Simulation summary

Q: What does WC give for CrPt6Tl (P4/mmm)?
A: The density of states within about 0.2 eV of the Fermi level is 1.098 states/eV per atom, the spin polarisation near the Fermi level is 45.97 %, the largest spin moment on one atom is 2.297 μB, the magnetocrystalline anisotropy (positive for an easy axis) is -0.098 meV/atom, the magnetocrystalline anisotropy per volume (positive for an easy axis) is -1.017 MJ/m³ and the orbital moment of the most magnetic element is 0.151 μB.